Computed values

Crystal; Case; Method; Remark; Result
freestanding (001)-oriented antipolar Pbca Hf0.5Zr0.5O2 thin film with a thickness of 5 cation layers; orientation given in the axes of a 10.0 × 5.2 × 5.1 Å cell, Hf planes alternating with Zr planes, both faces clean; r2SCAN+rVV10; not checked against measurements; "mean bond length of O bound to 2 cations (at the surface) 2.00 Å; mean Bader charge of O bound to 2 cations (at the surface) -1.26 e; mean bond length of O bound to 3 cations (at the surface) 2.13 Å; mean Bader charge of O bound to 3 cations (at the surface) -1.32 e; mean bond length of O bound to 4 cations (at the surface) 2.24 Å; mean Bader charge of O bound to 4 cations (at the surface) -1.36 e"
a free-standing (101) film of 8 cation layers cut from non-polar orthorhombic (Pbcn) HfO2; indexed on a 4.9 × 5.7 × 5.2 Å cell, with 3 H2O taken up on each face per 41 Å² cell; r2SCAN+rVV10; not checked against measurements; "mean bond length of O bound to 2 cations (at the surface) 1.98 Å; mean Bader charge of O bound to 2 cations (at the surface) -1.28 e; mean bond length of O bound to 3 cations (at the surface) 2.10 Å; mean Bader charge of O bound to 3 cations (at the surface) -1.34 e; mean bond length of OH bound to 1 cation (at the surface) 2.04 Å; mean Bader charge of OH bound to 1 cation (at the surface) -0.68 e"